Computed values

alpha-alumina in R-3c, Ga substituting for Al complexed with N substituting for O (GaAl–NO), charge state +3 / r2SCAN / Bader charge of one Al atom 3.8 Å from the defect center 2.52 e
Cl diffusion in the Σ9 symmetric tilt grain boundary of fcc Cu with (114) boundary plane and [1-10] tilt axis / r2SCAN (remark: this method missed its lab check) / diffusion barrier of the Cl_CuV_Cu pair along [1-10] 0.81 eV / diffusion barrier of the Cl_CuV_Cu pair along [22-1] 1.19 eV / E_m of the Cl interstitial/interstitialcy along [1-10] 0.77 eV
encounter complex of TiCl4 and CH3C(O)OH in the gas-phase protolysis yielding Ti(CH3C(O)O)Cl3 and HCl, multiplicity: singlet / ωB97X-D3(BJ) / entropy change from the isolated reactants at 298 K and 1 bar -151.8 J/(mol K) / total Hirshfeld charge of the reactant 1 fragment -0.19 e
TiTaN2 in I4_1/amd, In substituting for Ti (InTi), alloy with ordered site occupancies / optB86b-vdW on r2SCAN geometries (remark: not checked against measurements) / solution energy of In relative to bulk In and bulk Ti 5.90 eV
Pca2_1 HfO2 (111) slab in vacuum (6 cation layers), P_s ∥ c, OH⁻-covered positive face and H⁺-covered negative face (1 each), 2 Gd on Hf and 1 V_O per 45 Å² cell, dopants in the surface cation layer under the OH⁻ / r2SCAN+rVV10 (remark: not checked against measurements; includes a lasting rearrangement of the host) / mean doping-induced bond-vector change in cation layer 1 from the positive polar face 0.53 Å / mean doping-induced bond-vector change in cation layer 2 from the positive polar face 0.11 Å / mean doping-induced bond-vector change in cation layer 3 from the positive polar face 0.03 Å / mean doping-induced bond-vector change in cation layer 4 from the positive polar face 0.01 Å / mean doping-induced bond-vector change in cation layer 5 from the positive polar face 0.00 Å / mean doping-induced bond-vector change in cation layer 6 from the positive polar face 0.00 Å
N-decorated O vacancy near the interface of amorphous ZrO2 on amorphous SiO2, within non-crystalline ZrO2, 0.3 Å from interface no. 1 / HISS (remark: one site in one model; a lower structure may be missing; not checked against measurements) / binding energy of N relative to a free N atom (positive if bound), Fermi level at midgap of amorphous ZrO2 3.66 eV
the gas-phase protolysis MoOF4 + (CH3)2NNH2 → MoO(CH3N(CH3)NH)F3 + HF / transition-state theory with Eckart tunneling on ωB97M-V//ωB97X-D3(BJ) (remark: this method missed its lab check on rates; overstated, as the saddle lies below the reactants) / log10(k_∞/k_coll) at 100 °C -3.2 / log10(k_∞/k_coll) at 200 °C -3.9 / log10(k_∞/k_coll) at 300 °C -4.2 / log10(k_∞/k_coll) at 400 °C -4.5
a-Ga-Zn-O (cation ratio Ga:Zn = 1:5), O atom (bonded to 1 Ga and 3 Zn; 2.64 Å from the defect) at an O vacancy (charge +2; the missing O was bonded to 4 Zn; nearest metals Zn at 2.1 Å, Zn at 2.4 Å, Zn at 2.5 Å, Zn at 2.5 Å and Zn at 3.0 Å) / LAK on r2SCAN geometries (remark: such values missed their lab check; a learned potential made the glass) / ¹⁷O NMR quadrupolar coupling parameter C_Q -0.56 MHz